the reaction CH2CH2OH* → CHCH2OH* + H* on Ru(0001) by RPBE//rev-vdW-DF2 (remark: not checked against measurements) → reaction energy for separately adsorbed reactants and products -0.19 eV
a-SiO2 with a surface OH coverage of 4.1 per nm², reaction MeSH → SMe* + H* (by S-H scission, opening one of the surface's Si-O bonds; MeSH = methanethiol), supercell area of 1.45 nm² by optB88-vdW//r²SCAN+rVV10 (remark: not checked against measurements; one patch of a glass that a learned potential made; the slab has a lower form) → ΔE, separated reactants → adsorbed products 0.08 eV